PBE predicts that rhombohedral cadmium gallium oxide in R3m (remark: doubtful: it includes the strain energy of another functional's geometry) has a ΔH_f of -1.53 eV atom⁻¹. When CdGa2O4 (Fd-3m) is measured, the formation enthalpy is -324.1 kcal/mol (298 K).
TPSS predicts that cubic KCdWNbO6 in F-43m has a ΔH_f of -1.96 eV atom⁻¹.
LDA predicts that monoclinic ZrTa2IrSi4 in Pm (remark: doubtful: it includes the strain energy of another functional's geometry) has a ΔH_f of -0.51 eV atom⁻¹.
MACE-MPA-0 (machine-learned potential) predicts that SnGeSe2 in Cm (remark: doubtful) has a ΔH_f of -0.32 eV atom⁻¹.